DFT results

Crystal & Space group & Case & Method & Total energy per atom referenced to zero strain [meV per atom] & Uniaxial stress σ (positive in tension) [GPa] \\
\hline
BeZnTe2 & P-4m2 & +1.5% uniaxial strain along [001] & r²SCAN & 1.046 & 0.903 \\